* KBiSTe [Cm]: hybrid DFT (HSE06) E − E(R3m order, 33% unlike pairs) 74.33 meV/atom
* KBiSSe [#160], R3m configuration, 50% heteroatomic pairs: WC (remark: doubtful: it includes the strain energy of another functional's geometry) E − E(R3m order, 33% unlike pairs) 1.873 meV/atom